Computed values

With PET-OMAD-S (machine-learned potential), we obtain for MgNi2AgGe2 in Pmn21 (+1.12% shear strain between [100] and [010]) an elastic strain energy of 0.052 meV/atom and a σ_shear of 0.102 GPa.
With PET-OMat-S (machine-learned potential), we obtain for Co4OsN4 in P-43m a B0 of 246 GPa.
With DFT (PBEsol), we obtain for Ga3AlN4 in P3m1 (+1.2% shear strain between [0001] and [1-100]) a calculated energy gap of 2.15 eV. Experimentally, Al0.25Ga0.75N (alloy) has an optical gap of 4.2 eV (film, nanostructure, 10 K, approximate absorption edge, waveguide layer in GaN quantum dot heterostructure, photoluminescence excitation).
Calculations on Co₃IrSi₈ in Cmmm, #65 with GFN1-xTB (tight binding) (remark: without LO-TO splitting) yield a top zone-centre optical mode of 403 cm^-1.